At the r2SCAN level, NiMnS2 in P3m1 shows an energy of formation of -0.73 eV per atom.
According to r2SCAN, Cs2CoH5 in Fmm2 has a volume of 21.5 Å³ per atom.
At the r2SCAN level, zinc-blende AlAs shows a density of 3.70 g/cm³ and an energy above competing phases of -627 meV/atom. In experiments on it, the density is 3.76 g/cm³ (cubic, 300 K).
According to r²SCANh, Li2BeGeO4 in Pc has a volume of 9.2 Å³ per atom.
At the PBEsol level, Ti2Tc in I4/mmm shows an energy of formation of -0.35 eV per atom.
According to HSEsol, LaHS in P6_3/mmc has a net moment of 0.00 μB per atom.
According to r2SCAN, BaMg(SO4)2 in P-3m1 has a volume of 14.1 Å³ per atom.
According to r2SCAN, HfNi2OsB2 in P6222 has a density of 12.95 g/cm³, an energy above competing phases of 7 meV/atom, a cohesive energy of 6.61 eV/atom and a states at Fermi level of 0.26 per eV per atom.
According to r2SCAN, Li5In4 in P-3m1 has a calculated band gap of 0.00 eV.
At the r²SCAN+U level, Lu7Cr5O18 in P2_1/m shows a volume of 11.0 Å³ per atom.
According to r²SCAN+U, with Eu²⁺ and U = 5 eV, Eu2ZnH4Br2 in C2/c has a position of the lowest empty 4f level by r2SCAN+U of 11.1 eV and a position of the highest filled 4f level by r2SCAN+U of 0.6 eV.
According to r2SCAN, Cs2PoF6 in Fm-3m has a volume of 22.9 Å³ per atom.
According to r²SCAN+rVV10, NaNi2BeAs in I4/mmm has an energy of formation of -0.40 eV per atom.
According to r2SCAN, Fe7As in Im-3m has a largest atomic moment of 2.86 μB, a magnetisation of 2.25 T, a size of the spin polarisation at Fermi level of 22 % and a lead of parallel spins over the best other order of 144 meV per magnetic atom.
At the r2SCAN level, KFeAs in P4/nmm shows an energy of formation of -0.38 eV per atom.
According to r2SCAN, NaFeGaF6 in P4_2nm (remark: the magnetic order is undecided) has a net moment of 0.44 μB per atom.
At the r2SCAN level, NbW3 in Fm-3m (without spin polarization) shows a calculated band gap of 0.00 eV.
At the PBE level, GdScF6 in Imma shows a calculated band gap of 4.60 eV.
At the r²SCAN+rVV10 level, TlCu2Te2 in I4/mmm shows a volume of 24.3 Å³ per atom.
According to PBE, LiBaAlSb2 in P2/m has an energy of formation of -0.68 eV per atom.
According to r2SCAN, LiB3O5 in C2 has an energy of formation of -2.53 eV per atom. When LiB3O5 (orthorhombic, Pna21) is measured, the formation enthalpy is -2335.9 kJ/mol (298 K).
At the r²SCAN+rVV10 level, LiNbO3-type LiReO3 shows a net moment of 0.00 μB per atom.
According to r2SCAN, Mg3VO4 in P2/c has a volume of 9.4 Å³ per atom.
According to r²SCAN+U fit to orders, Monte Carlo, calcite-type FeBO3 in R-3c has a Néel temperature by the fit to orders of 301 K. Experimentally, it has a Néel temperature of 348 K (single crystal, approximate).